1. Cu2S3Si in Cmc2_1: SG4 average volume per atom 17 Å³/atom
2. LaZr3 in Pmm2: rMS-RPBEl DOS within ~0.2 eV of E_F 1.220 states/eV per atom, average Fermi velocity 2.805 10⁵ m/s